DFT results

crystal & system & theory & remark & Bader atomic charge q(C) in the electronic ground state [e] & Bader charge of C with the core hole (hole charge included) [e] & Bader electron gain ΔN of the adsorbate in response to core ionization (overestimates the transferred charge) \\
\hline
hydroxylated α-cristobalite SiO$_2$(101) (single silanols, 4.9 OH/nm²) & C atom (in C5H13O2Si; bonded to 2 H, C and Si) of the adsorbed product of the step O-H* + Si(nPr)(OMe)3 → O-Si(nPr)(OMe)2* + MeOH, at a coverage of 0.61/nm² & r2SCAN on r2SCAN+rVV10 geometries & the product may have lower forms & -0.69 & -1.37 & 0.09 \\